First-principles data

Calculations on La₂ZnO₂ (I4/mmm) with PET-OMat-S (machine-learned potential) yield an elastic modulus C44 of 16.46 GPa, a Poisson's ratio from the Hill-averaged bulk and shear moduli of 0.285, a v_L (polycrystal) of 3.777 km/s, an aggregate shear-wave velocity V_S of 2.069 km/s and a Θ_D (elastic) of 244.3 K.
With PBEsol, we obtain for AuVS₂ (R3̄m) a N(E) within ~0.2 eV of E_F of 0.458 states/eV per atom, a ⟨v_F⟩ of 3.702 10⁵ m/s, a G_H of 53.78 GPa, a modulus of elasticity (Hill average) of 139.7 GPa, an elastic modulus C11 of 168.3 GPa and an elastic modulus C12 of 36.03 GPa.
Calculations on WRuIrCo (Pmmm) with r2SCAN yield a N(E) within ~0.2 eV of E_F of 0.441 states/eV per atom, a ⟨v_F⟩ of 5.218 10⁵ m/s, an orientationally averaged unscreened plasma frequency of 5.276 eV and a product of resistivity and electron mean free path, averaged over directions of 11.32 10⁻¹⁶ Ω m².
Experimentally, unstrained TiCo2Ga (L2_1, Fm-3m) has a saturation moment per atom of 0.2 μB. Calculations on L21 TiCo₂Ga (biaxial ε_∥ = +4.5%, (001) plane) with WC yield a net spin moment of 0.22 Bohr magnetons per atom.
With DD-RSH-CAM, we obtain for Ge₃SnO₆ (R3̄) a calculated minimum direct energy gap of 3.538 eV.
With HSE06, we obtain for Ba₂PbSiSe₆ (C2) a crystallographic density D_x of 5.120 g/cm^3, an average nearest-neighbor distance of 2.576 Å, a lattice parameter a of 12.72 Å, a b-axis length of 9.821 Å, a c-axis length of 5.113 Å and an angle β between the conventional lattice vectors a and c of 92.63 °.
Calculations on LiScBr₄ (P2/m) with HISS+SOC yield a calculated bandgap of 4.11 eV.
With LDA, we obtain for Li2SnPbSe3 (Cm) an average volume per atom of 22.8 Å^3/atom.
Calculations on Ag₂B₂Te₃Se (C2) with SevenNet-l3i5 (machine-learned potential) yield an average volume per atom of 23.5 Å^3/atom.
With rev-vdW-DF2, we obtain for SiAsS (P1̄) (under uniaxial strain of +2.4% in the [100] direction, other dimensions fixed) (remark: without LO-TO splitting) a highest phonon wavenumber at q = 0 (without LO–TO splitting) of 517 cm⁻¹.
Calculations on NbAs (P6̄m2) with mBEEF yield a N(E) within ~0.2 eV of E_F of 0.193 states/eV per atom, a ⟨v_F⟩ of 3.530 10⁵ m/s, an orientationally averaged unscreened plasma frequency of 2.053 eV, an in-plane Drude plasma frequency of 1.719 eV, a c-axis Drude plasma frequency of 2.595 eV and a product of resistivity and electron mean free path, averaged over directions of 50.29 10⁻¹⁶ Ω m².
Calculations on Ca₂Pd₂In (Immm) with HSE06 yield a N(E) within ~0.2 eV of E_F of 0.426 states/eV per atom.
Calculations on InGa₄P₂As₃ (R3m) (biaxial ε_∥ = -1.2%, (0001) plane) with HSE06 yield a lowest q = 0 optical phonon frequency ν_opt (minus sign if imaginary) of 44.18 cm⁻¹.
Calculations on Ag₃SeF (R3) with SevenNet-0 (machine-learned potential) yield an average volume per atom of 21.4 Å^3/atom.
Calculations on La₄Hg₃Zn (P4/mmm) (at 8 GPa) with WC yield an average volume per atom of 24.1 Å^3/atom.
With r2SCAN, we obtain for MgIn₂PbCl₆ (R3) a m_h* (harmonic average over directions) of 2.511 m0, an elastic modulus C11 of 30.40 GPa, an elastic modulus C12 of 40.10 GPa, an elastic modulus C13 of 18.44 GPa and an elastic modulus C33 of 13.17 GPa.
Calculations on Eu2Au4ZnGaIn2 (C222) with HSE06 yield a calculated bandgap of 0.00 eV.
With r2SCAN, we obtain for Ca₄HgO₅ (I4/m) a crystallographic density D_x of 5.281 g/cm^3, an average nearest-neighbor distance of 2.354 Å, a lattice parameter a of 7.609 Å, a c-axis length of 4.789 Å and a Ca-site bond length averaged over the 6 nearest neighbours of 2.389 Å.
Calculations on Au₆CdAg (Cmmm) with HSE12 yield a calculated bandgap of 0.00 eV.
Calculations on HfNbSnC (P3̄m1) with r²SCAN+SOC yield an enthalpy of formation of -0.69 eV atom⁻¹.
Calculations on TaPt₂ (Immm) ([100]–[010] shear strain: +2.4%) with TM yield a N(E) within ~0.2 eV of E_F of 0.513 states/eV per atom, a ⟨v_F⟩ of 6.152 10⁵ m/s, a strain-induced change in total energy of 4.744 meV/atom and a shear stress τ of 4.066 GPa.
With PBEsol, we obtain for CaZn₃Se₃Te (R3m) (remark: doubtful: the cell is unstable against strain in DFT) an elastic modulus C11 of 56.87 GPa, an elastic modulus C12 of 53.26 GPa, an elastic modulus C13 of 31.65 GPa, an elastic modulus C33 of 97.32 GPa and an elastic modulus C44 of -112.2 GPa.
Calculations on ZrVGe (I4/mmm) with r²SCAN+SOC yield a N(E) within ~0.4 eV of E_F of 0.576 states/eV per atom.
Calculations on TaPtRhZn (I-4m2) with r2SCAN yield a N(E) within ~0.2 eV of E_F of 0.287 states/eV per atom, a ⟨v_F⟩ of 3.138 10⁵ m/s, a c-axis Drude plasma frequency of 3.481 eV and a c-axis resistivity scaling figure of merit (ρ_0λ) of 21.31 10⁻¹⁶ Ω m².